Q: What does r2SCAN meta-GGA give for Hf15NiO32 (P1, #1)?
A: The bulk modulus is 209 GPa.

Q: What does r2SCAN+rVV10 give for Sr4PI5 (C2/m)?
A: The bulk modulus is 20 GPa.

Q: What does r2SCAN meta-GGA give for LiNb8O10 (I4_1/amd, #141)?
A: The bulk modulus is 172 GPa.

Q: What does r2SCAN meta-GGA give for LaZr4N5 (I4/m)?
A: The bulk modulus is 220 GPa.

Task: estimate the r2SCAN+rVV10 result for beta-O3TeTl2.
Answer: bulk modulus 26 GPa

Task: estimate the r2SCAN meta-GGA result for CoFe6Ge (R3m, #160).
Answer: bulk modulus 168 GPa

Task: estimate the r2SCAN meta-GGA result for BaPd3Hg2 (P6/mmm).
Answer: bulk modulus 88 GPa

Task: estimate the r2SCAN meta-GGA result for CdS4Zn3 (I-42m, #121).
Answer: bulk modulus 73 GPa